DFT results

rVV10 gives C16H28N2O2Hg [C2] a volume of 8.7 Å^3/atom.

PET-OMat-S (machine-learned potential) gives Ni3Ag2Al [C2/m, monoclinic] (remark: doubtful) a lowest zone-center optical phonon frequency (negative if imaginary) of 95.19 cm-1.